When $\mathrm{Si_{i}}$ in beta-Si$_3$N$_4$ [P6$_3$/m] (charge -1, spin 1/2, about Cs symmetry, nucleus: N with 3 Si at 1.73 to 1.75 Å, 2.96 Å from the atom with the most spin, mean of 2 alike) is calculated with PBEsol on HSE06 geometries, the a$_{iso}$(¹⁴N) is 2.69 MHz, the axial part b of the ¹⁴N hyperfine interaction (A∥ = a$_{iso}$ + 2b) is 1.13 MHz, the e²Qq/h (¹⁴N) is -2.29 MHz and the net spin within the atom's Voronoi cell is 0.029 electrons.